We ran PBEsol on Mg2NbN3 (C2/c) (lattice parameters set to Mg2SbN3 values) and found that its Voigt–Reuss–Hill shear modulus is 66.20 GPa, its polycrystalline Young's modulus (Hill) is 168.8 GPa, its isotropic Poisson ratio (VRH) is 0.275, its polycrystalline longitudinal elastic wave velocity v_l is 7.308 km s⁻¹ and its transverse sound velocity v_t of the polycrystalline aggregate is 4.071 km s⁻¹. When Pb2ZrO6 (P-3m1) is calculated with PBEsol, the Voigt–Reuss–Hill shear modulus is 60.79 GPa, the polycrystalline Young's modulus (Hill) is 161.4 GPa, the c11 is 286.1 GPa, the c12 is 118.7 GPa and the c13 is 141.9 GPa. When carbon disulphide (P42/mnm) is calculated with PET-MAD-S 1.6+D3(BJ) (machine-learned potential) (remark: doubtful: it relaxed to a cell whose proportions differ from the given one's by over 8%), the Voigt–Reuss–Hill shear modulus is 2.93 GPa, the polycrystalline Young's modulus (Hill) is 7.22 GPa, the c11 is 7.45 GPa, the c12 is 2.66 GPa, the c13 is 3.25 GPa and the c33 is 7.33 GPa. When copper manganese tin sulfide (Fmm2) is calculated with SevenNet-0+D3(BJ) (machine-learned potential), the Voigt–Reuss–Hill shear modulus is 14.11 GPa, the polycrystalline Young's modulus (Hill) is 39.39 GPa, the isotropic Poisson ratio (VRH) is 0.396, the polycrystalline longitudinal elastic wave velocity v_l is 4.260 km s⁻¹, the transverse sound velocity v_t of the polycrystalline aggregate is 1.765 km s⁻¹ and the elastic Debye temperature θ_D is 220.3 K. When Pt2AuAl (P4/mmm) is calculated with EAM (force field) (remark: doubtful: it relaxed to a cell whose proportions differ from the given one's by over 8%), the Voigt–Reuss–Hill shear modulus is 44.49 GPa, the polycrystalline Young's modulus (Hill) is 124.5 GPa, the c11 is 281.4 GPa, the c12 is 162.0 GPa, the c13 is 185.6 GPa and the c33 is 231.1 GPa. We ran MACE-MPA-0 (machine-learned potential) on Rb2PdNiH6 (P-3m1) and found that its Voigt–Reuss–Hill shear modulus is 13.75 GPa, its polycrystalline Young's modulus (Hill) is 35.50 GPa, its c11 is 35.99 GPa, its c12 is 15.93 GPa, its c13 is 7.29 GPa and its c33 is 161.9 GPa. We ran MACE-MPA-0 (machine-learned potential) on VRuPdSi3 (Pmm2) and found that its Voigt–Reuss–Hill shear modulus is 26.32 GPa, its polycrystalline Young's modulus (Hill) is 74.66 GPa, its isotropic Poisson ratio (VRH) is 0.418, its polycrystalline longitudinal elastic wave velocity v_l is 5.608 km s⁻¹, its transverse sound velocity v_t of the polycrystalline aggregate is 2.103 km s⁻¹ and its elastic Debye temperature θ_D is 282.3 K. When BaSr2O3 (C2/m) is calculated with MACE-MPA-0 (machine-learned potential), the Voigt–Reuss–Hill shear modulus is 47.60 GPa, the polycrystalline Young's modulus (Hill) is 118.6 GPa, the highest Γ-point phonon frequency of the simulation cell is 388.7 cm^-1, the relative energy vs. Immm ordering is -1.473 meV atom⁻¹, the isotropic Poisson ratio (VRH) is 0.246 and the polycrystalline longitudinal elastic wave velocity v_l is 5.181 km s⁻¹. We ran MACE-MPA-0 (machine-learned potential) on Mn2V2Se3S3 (Pm) and found that its Voigt–Reuss–Hill shear modulus is 30.39 GPa, its polycrystalline Young's modulus (Hill) is 73.57 GPa, its isotropic Poisson ratio (VRH) is 0.210, its polycrystalline longitudinal elastic wave velocity v_l is 4.088 km s⁻¹, its transverse sound velocity v_t of the polycrystalline aggregate is 2.476 km s⁻¹ and its elastic Debye temperature θ_D is 309.4 K. We ran GFN1-xTB (tight binding) on Al2GaP2As (I4mm) and found that its Voigt–Reuss–Hill shear modulus is 34.07 GPa, its polycrystalline Young's modulus (Hill) is 90.01 GPa, its c11 is 125.0 GPa, its c12 is 74.90 GPa, its c13 is 49.00 GPa and its c33 is 158.0 GPa. We ran PET-OMat-S (machine-learned potential) on BaZnBiSb (I4/mmm) and found that its Voigt–Reuss–Hill shear modulus is 20.53 GPa, its polycrystalline Young's modulus (Hill) is 51.06 GPa, its c11 is 62.08 GPa, its c12 is 23.58 GPa, its c13 is 21.13 GPa and its c33 is 46.53 GPa. We ran PET-OMAD-S (machine-learned potential) on InAlAsSb (Pmc21) (on the lattice of InAlPSb) and found that its Voigt–Reuss–Hill shear modulus is 23.99 GPa, its polycrystalline Young's modulus (Hill) is 64.31 GPa, its isotropic Poisson ratio (VRH) is 0.341, its polycrystalline longitudinal elastic wave velocity v_l is 4.348 km s⁻¹, its transverse sound velocity v_t of the polycrystalline aggregate is 2.138 km s⁻¹ and its elastic Debye temperature θ_D is 238.9 K. We ran PET-OMat-S (machine-learned potential) on SrMgIn2Ga2 (P-3m1) and found that its Voigt–Reuss–Hill shear modulus is 12.83 GPa, its polycrystalline Young's modulus (Hill) is 34.34 GPa, its c11 is 60.20 GPa, its c12 is 41.74 GPa, its c13 is 16.87 GPa and its c33 is 53.71 GPa. When Lu4PdPtN4 (Cmmm) is calculated with PET-OMat-S (machine-learned potential), the Voigt–Reuss–Hill shear modulus is 91.98 GPa, the polycrystalline Young's modulus (Hill) is 230.8 GPa, the isotropic Poisson ratio (VRH) is 0.254, the polycrystalline longitudinal elastic wave velocity v_l is 4.740 km s⁻¹, the transverse sound velocity v_t of the polycrystalline aggregate is 2.720 km s⁻¹ and the elastic Debye temperature θ_D is 372.1 K. When CaLa2MnO6 (R-3) is calculated with MACE-MPA-0 (machine-learned potential), the Voigt–Reuss–Hill shear modulus is 39.86 GPa, the polycrystalline Young's modulus (Hill) is 108.1 GPa, the c11 is 213.2 GPa, the c12 is 89.51 GPa, the c13 is 77.10 GPa and the c33 is 214.7 GPa. When Be2Hg3SSe4 (R3m) is calculated with MACE-MPA-0 (machine-learned potential), the Voigt–Reuss–Hill shear modulus is 12.09 GPa, the polycrystalline Young's modulus (Hill) is 33.63 GPa, the c11 is 57.02 GPa, the c12 is 42.84 GPa, the c13 is 39.60 GPa and the c33 is 124.0 GPa. When C7H5As (Pc) is calculated with PET-OMAD-S+D3(BJ) (machine-learned potential), the Voigt–Reuss–Hill shear modulus is 3.61 GPa, the polycrystalline Young's modulus (Hill) is 9.53 GPa and the isotropic Poisson ratio (VRH) is 0.319. We ran PBEsol on Rb5CuO2Te (P4/mmm) and found that its Voigt–Reuss–Hill shear modulus is 9.39 GPa, its polycrystalline Young's modulus (Hill) is 24.68 GPa, its c11 is 40.54 GPa, its c12 is 8.85 GPa and its c13 is 14.17 GPa. When Zr3TiO8 (P-43m) is calculated with PBEsol, the Voigt–Reuss–Hill shear modulus is 52.03 GPa, the polycrystalline Young's modulus (Hill) is 145.0 GPa, the c11 is 392.8 GPa, the c12 is 142.3 GPa and the c44 is 26.16 GPa. We ran PET-MAD-S 1.6 (machine-learned potential) on HfTaGaC (P-3m1) and found that its Voigt–Reuss–Hill shear modulus is 105.4 GPa, its polycrystalline Young's modulus (Hill) is 259.5 GPa, its c11 is 277.1 GPa, its c12 is 83.71 GPa, its c13 is 107.0 GPa and its c33 is 300.9 GPa. When AgLaSe2 (R-3m) is calculated with MACE-MPA-0 (machine-learned potential), the Voigt–Reuss–Hill shear modulus is 15.47 GPa, the polycrystalline Young's modulus (Hill) is 42.08 GPa, the c11 is 92.32 GPa, the c12 is 44.66 GPa, the c13 is 35.94 GPa and the c33 is 54.31 GPa. We ran PBEsol on MgCdZnHgS4 (Pmm2) (lattice parameters set to MgCdZnHgSe4 values) and found that its Voigt–Reuss–Hill shear modulus is 21.23 GPa, its polycrystalline Young's modulus (Hill) is 52.17 GPa, its isotropic Poisson ratio (VRH) is 0.229, its polycrystalline longitudinal elastic wave velocity v_l is 3.795 km s⁻¹ and its transverse sound velocity v_t of the polycrystalline aggregate is 2.251 km s⁻¹. When Mg2LuTaO6 (R3) is calculated with MACE-MPA-0 (machine-learned potential), the Voigt–Reuss–Hill shear modulus is 82.86 GPa, the polycrystalline Young's modulus (Hill) is 210.2 GPa, the c11 is 271.7 GPa, the c12 is 105.8 GPa, the c13 is 91.47 GPa and the c33 is 243.6 GPa. When SnHg3S4 (Pmm2) is calculated with SevenNet-0 (machine-learned potential), the Voigt–Reuss–Hill shear modulus is 2.81 GPa, the polycrystalline Young's modulus (Hill) is 8.26 GPa, the highest Γ-point phonon frequency of the simulation cell is 249.0 cm^-1, the relative energy vs. I-42m ordering is 1.688 meV atom⁻¹, the isotropic Poisson ratio (VRH) is 0.468 and the polycrystalline longitudinal elastic wave velocity v_l is 2.774 km s⁻¹.